Computed values

HISS gives interstitial oxygen near the interface between amorphous HfO2 and the underlying amorphous In2O3 (2.9 Å into the amorphous In2O3 from interface 2, bonded to 1 Hf + 2 In at charge +1, bonded to 4 In at charge -2) (remark: one site in one model; the defect moves or rebonds away from this site; a charge may be bound only by the small cell; the same calculation in HSE06 missed its lab check) a thermodynamic charge-state transition energy (+1/0) measured from the valence band top of amorphous In2O3 of 1.50 eV.